Computed values

Al₄As₃P (space group No. 215) by GGA-PBEsol -> Vickers hardness (empirical model) 6.203 GPa, speed of sound (longitudinal, polycrystalline) 6.199 km/s, aggregate shear-wave velocity V_S 3.477 km/s, Debye temperature from elastic constants 409.8 K
MgZn₃Te₄ (space group No. 121), Znᵢ⁰ center, 32-atom cell, chemical potentials of the pure elements by MACE-MPA-0+D3(BJ) (machine-learned potential) -> formation enthalpy 1.56 eV
InGaS₂ (space group No. 160) by PBE+D3(BJ) -> lattice constant a 3.725 angstrom, c-axis lattice parameter 23.70 angstrom
HfPN3 (space group Amm2), As substituting for P, 1 in 6 by r²SCAN (remark: doubtful) -> substitution energy 2.50 eV
Mg5Cd (space group C2/m) by GGA-PBE -> DOS near E_F (about ±0.4 eV) 0.382 states/eV per atom
CuSe2 (space group Pa-3), (001) surface, 6.1 Å film by GGA-PBE (remark: doubtful: it includes the strain energy of another functional's geometry) -> surface energy per unit area 0.09 J m⁻²
Ru3Co4 (space group C2/m) by PET-OMat-S (machine-learned potential) -> cell volume per atom 12.0 Å^3/atom
Co (space group No. 227) by GGA-PBE -> DOS near E_F (about ±0.2 eV) 1.117 states/eV per atom, spin polarization near the Fermi level -71.90 %, largest local magnetic moment (spin contribution) 1.761 Bohr magnetons; vs experiment: Co (P63/mmc): ordered moment = 1.72 μB (for Co, 0 K, neutron diffraction)
rutile-type RuO₂(100) slab, 6.7 Å slab by GGA-PBE -> DOS near E_F (about ±0.2 eV) 0.702 states/eV per atom
CdCo2Sb2P6O24 (space group R-3) by PET-OMat-S (machine-learned potential) -> cell volume per atom 13.0 Å^3/atom
Ru(0001) slab, 4.3 Å slab by LDA+SOC -> calculated VBM–CBM gap 0.00 eV; vs experiment: bulk Ru (hexagonal, P63/mmc): band gap = 0 eV (a metal, no gap)
LiAgTaNbO₆ (space group No. 5), Nbᵢ⁰ center, simulation box of 30 atoms by LDA -> net μ_spin per cell 0.974 Bohr magnetons, largest local magnetic moment (spin contribution) 0.359 Bohr magnetons